With transition-state theory on HSE06-D3(BJ)//r2SCAN+rVV10, we obtain for the reaction O-Ni(C5H5)* + NH3 → O-Ni(NH2)* + CpH (co-reactant's ligand exchange; following O-H* + NiCp2 → O-Ni(C5H5)* + CpH; the grafted Ni is bonded to one O of the surface) on α-cristobalite SiO2(101) with 4.9 single silanols per nm² (1.63 nm² cell) (remark: r2SCAN+rVV10 missed its lab check on barriers; the products lie above the transition state) a log10 of the rate constant of crossing the barrier in s⁻¹ (from the adsorbed state, 400 °C) of -2.1.